Calculated properties

Sn2GeZnO4 in Pm | HSE06 (remark: doubtful: it includes the strain energy of another functional's geometry) | E_mix (ref. Sn3ZnO4 and Ge3ZnO4, both Pm): 6.611 meV per atom